First-principles data

the gas-phase dissociation NbCl5(PH3) → NbCl4(PH3) + Cl / CCSD(T)//ωB97X-D3(BJ) (remark: not checked against measurements) / BDE(0 K): 2.92 eV
the gas-phase dissociation MoCp(OH)2 → MoCp(OH) + OH / CCSD(T)//ωB97X-D3(BJ) (remark: not checked against measurements; a ground state's spin is unsure) / BDE(0 K): 3.74 eV
gas-phase dissociation SnCl3(OEt) → SnCl3 + OEt / CCSD(T)//ωB97X-D3(BJ) (remark: not checked against measurements; a structure keeps a stray imaginary mode) / BDE(0 K): 3.25 eV
gas-phase dissociation MnCp(CO)2(CNMe) → MnCp(CO)(CNMe) + CO, CNMe: methyl isocyanide / PBE0-D3(BJ)//ωB97X-D3(BJ) (remark: not checked against measurements; the double hybrid and the other functionals disagree; a ground state's spin is unsure) / BDE(0 K): 1.93 eV
gas-phase dissociation AlCl2(iPr-amd) → AlCl2 + iPr-amd, iPr-amd: N,N'-diisopropylacetamidinato / r²SCAN-D4//ωB97X-D3(BJ) (remark: not checked against measurements) / BDE(0 K): 5.18 eV
gas-phase dissociation Ru(allyl)Br(CO) → Ru(allyl)(CO) + Br / CCSD(T)//ωB97X-D3(BJ) (remark: not checked against measurements; some of this molecule's thresholds have a large triples correction) / BDE(0 K): 3.61 eV
gas-phase dissociation CrCpF → CrCp + F / CCSD(T)//ωB97X-D3(BJ) (remark: not checked against measurements) / BDE(0 K): 5.83 eV
the gas-phase dissociation CoCp(thf) → Co(thf) + Cp, thf: tetrahydrofuran / PBE0-D3(BJ)//ωB97X-D3(BJ) (remark: not checked against measurements) / BDE(0 K): 3.28 eV
gas-phase dissociation IrCp(vtms) → Ir(vtms) + Cp, vtms: vinyltrimethylsilane / B2GP-PLYP-D3(BJ)//ωB97X-D3(BJ) (remark: not checked against measurements) / BDE(0 K): 4.46 eV
the gas-phase dissociation ScCl2(OiPr) → ScCl(OiPr) + Cl / CCSD(T)//ωB97X-D3(BJ) (remark: not checked against measurements) / BDE(0 K): 5.31 eV
gas-phase dissociation Rh(Me-amd) → Rh + Me-amd, Me-amd: N,N'-dimethylacetamidinato / CCSD(T)//ωB97X-D3(BJ) (remark: not checked against measurements; a ground state's spin is unsure; spin-contaminated; an atom's spin-orbit lowering may be too small) / BDE(0 K): 3.04 eV
gas-phase dissociation CoCp(PMe3) → CoCp + PMe3 / r²SCAN-D4//ωB97X-D3(BJ) (remark: not checked against measurements) / BDE(0 K): 2.30 eV
gas-phase dissociation YCl2(OSiMe3) → YCl(OSiMe3) + Cl / ωB97M-V//ωB97X-D3(BJ) (remark: not checked against measurements) / BDE(0 K): 5.36 eV
gas-phase dissociation YCp2Br → YCp2 + Br / PBE0-D3(BJ)//ωB97X-D3(BJ) (remark: not checked against measurements) / BDE(0 K): 4.87 eV
gas-phase dissociation AuMe(PF3) → Au(PF3) + CH3 / CCSD(T)//ωB97X-D3(BJ) (remark: not checked against measurements) / BDE(0 K): 3.34 eV
gas-phase dissociation Ru(dmae) → Ru + dmae, dmae: 2-dimethylaminoethoxo / CCSD(T)//ωB97X-D3(BJ) (remark: not checked against measurements; a ground state's spin is unsure; spin-contaminated; an atom's spin-orbit lowering may be too small) / BDE(0 K): 3.43 eV
the gas-phase dissociation P(iPr)3 → P(iPr)2 + iPr / PBE0-D3(BJ)//ωB97X-D3(BJ) (remark: not checked against measurements) / BDE(0 K): 2.61 eV
gas-phase dissociation Co(iPr-amd)2 → Co(iPr-amd) + iPr-amd, iPr-amd: N,N'-diisopropylacetamidinato / r²SCAN-D4//ωB97X-D3(BJ) (remark: not checked against measurements) / BDE(0 K): 4.11 eV
gas-phase dissociation TaCl4(Me-amd) → TaCl3(Me-amd) + Cl, Me-amd: N,N'-dimethylacetamidinato / r²SCAN-D4//ωB97X-D3(BJ) (remark: not checked against measurements) / BDE(0 K): 4.06 eV
the gas-phase dissociation Ru(CO)(tBu-dad) → Ru(CO) + tBu-dad, tBu-dad: 1,4-di-tert-butyl-1,4-diazabutadiene / B2GP-PLYP-D3(BJ)//ωB97X-D3(BJ) (remark: not checked against measurements; a ground state's spin is unsure) / BDE(0 K): 3.20 eV
gas-phase dissociation Fe(dmbd)(CO)3 → Fe(CO)3 + dmbd, dmbd: 2,3-dimethylbutadiene / PBE0-D3(BJ)//ωB97X-D3(BJ) (remark: not checked against measurements; the double hybrid and the other functionals disagree) / BDE(0 K): 2.39 eV
gas-phase dissociation BPhCl2 → BCl2 + Ph / r²SCAN-D4//ωB97X-D3(BJ) (remark: not checked against measurements) / BDE(0 K): 4.73 eV
gas-phase dissociation Ru(acac)2(cod) → Ru(acac)(cod) + acac, acac: acetylacetonato, cod: 1,5-cyclooctadiene / ωB97M-V//ωB97X-D3(BJ) (remark: not checked against measurements) / BDE(0 K): 2.99 eV
gas-phase dissociation NbCl5(NCMe) → NbCl4(NCMe) + Cl, NCMe: acetonitrile / ωB97M-V//ωB97X-D3(BJ) (remark: not checked against measurements) / BDE(0 K): 2.69 eV